Simulation summary

Q: What does LDA give for titanium monosilicide (Cmmm) (-1.5% biaxial strain parallel to (001))?
A: The volume is 13.6 Å³ per atom.

Task: estimate the PET-OMAD-S (machine-learned potential) result for Hg6ZnSeTe6 (R3m) (+2% biaxial strain in the (0001) plane).
Answer: volume 33.6 Å³ per atom

Q: What does r2SCAN+D3(BJ) give for MoW$_{2}$SnS$_{8}$ (P3m1) ([11$\bar{2}$0] axis strained uniaxially by -3%)?
A: The volume is 18.6 Å³ per atom.

Q: What does r2SCAN+D3(BJ) give for ordered Ga$_{0.75}$Al$_{0.25}$As (P$\bar{4}$m2) (+1% biaxial strain parallel to (001))?
A: The volume is 22.7 Å³ per atom.